First-principles data

Q: What does PBEsol give for MoAl5 (R32)?
A: The phonon-limited resistivity at 300 K along the best direction is 18.21 μΩ cm, the ratio of the highest to the lowest resistivity by direction is 1.12, the resistivity at 300 K of a square wire 8 nm wide is 39.0 μΩ cm and the product of density and phonon-limited resistivity at 300 K is 82.6 μΩ cm g/cm³.

Task: estimate the PBEsol result for Ti<sub>2</sub>CN (R-3m, rhombohedral).
Answer: phonon-limited resistivity at 300 K along the best direction 11.74 μΩ cm, ratio of the highest to the lowest resistivity by direction 1.02, phonon-limited resistivity at 77 K by Ziman's formula 0.48 μΩ cm, rise of the phonon-limited resistivity with temperature at 300 K 0.51 % per K, Drude lifetime of the electrons at 300 K 10.5 fs and plasma energy in PBEsol 6.28 eV